Simulation summary

1. Hf<sub>2</sub>Sn<sub>3</sub>Ti<sub>3</sub>Zr [Amm2]: DFT-PBEsol E<sub>f</sub> -0.4 eV/atom
2. GeNbNi [Pnma]: DFT-r2SCAN E<sub>f</sub> -0.5 eV/atom